AgMnTe₄ (silver manganese telluride) (C2/m) by r2SCAN+rVV10 => mean Bader basin volume (Ag) 20.5 Å³, mean Bader basin volume (Mn) 12.9 Å³, mean Bader basin volume (Te) 32.6 Å³
SmCu4Ag (F-43m) by r2SCAN meta-GGA => colour CIELAB (L*) 81, colour CIELAB (a*) -3, colour CIELAB (b*) 6, colour CIELAB (C*) 6
Sr₂GeSbAs (P2₁/m) by r2SCAN+rVV10 => states at Fermi level with spin-orbit coupling 0.12 per eV per atom
Pd₃VSe₄ (palladium vanadium selenide) (P4̄3m) by r2SCAN + spin-orbit coupling => orbital moments (spins along a, Pd) 0.008 μB
K₂Li₂PuO₄ (potassium lithium plutonium oxide) (C2/m) by r2SCAN shifted to the HSE06 gap => refractive index at long wavelengths 1.78, electronic permittivity 3.18, refractive index at 589 nm 1.81, birefringence at long wavelengths 0.104, birefringence at 589 nm 0.118, Abbe number 39
C₂₆H₃₄O₈ (P1) by r2SCAN+rVV10 => energy above hull 182 meV/atom, cohesive energy 4.73 eV/atom, density 1.40 g/cm³
V₃SnC (vanadium tin carbide) (Cmcm) by r2SCAN meta-GGA => states at the Fermi level per eV per atom of its element (V 3d) 0.58, states at the Fermi level per eV per atom of its element (Sn 5s) 0.008, states at the Fermi level per eV per atom of its element (Sn 5p) 0.079, states at the Fermi level per eV per atom of its element (C 2p) 0.035
Sr₂CaAl₂Sb₄ (strontium calcium aluminum antimonide) (C2/m) by r2SCAN+rVV10 => states at Fermi level with spin-orbit coupling 0.03 per eV per atom
PbEu₂SnTe₄ (lead europium tin telluride) (P4/mmm) by r2SCAN+rVV10 => field gradient Vzz (Sn) 1.08 ×10²¹ V/m², field gradient's asymmetry (Sn) 0.06
Li₅FeBr₈ (lithium iron bromide) (Cmmm) by r2SCAN+U => hole mass (along a) 2.1 m_e, hole mass (along c) 3.1 m_e, hole mass (along b) 6.5 m_e
Ti₄GeSiN₂ (P6̄m2) by r2SCAN meta-GGA => mean Bader charge (Ti) 1.49 e, mean Bader charge (Ge) -1.07 e, mean Bader charge (Si) -1.13 e, mean Bader charge (N) -1.87 e
Ba2GeO2Te2 (P21/m) by r2SCAN+rVV10 shifted to the HSE06 gap => refractive index at 589 nm (along b) 2.39, refractive index at 589 nm (perpendicular to the bc plane) 2.45, refractive index at 589 nm (along c) 3.33